{"formula": "the reaction CH3Cl* → CH3* + Cl* on Al/Ru-terminated RuAl(110)", "xc": "rev-vdW-DF2", "C-Cl bond length in the transition state (breaking bond) [Å]": 2.62, "rigid-slab imaginary frequency at the first-order saddle point, given as a positive number [cm-1]": 154, "net atomic Bader charges summed over the adsorbate in the transition state [e]": -0.40, "ΔZPE‡ (forward) [eV]": -0.13}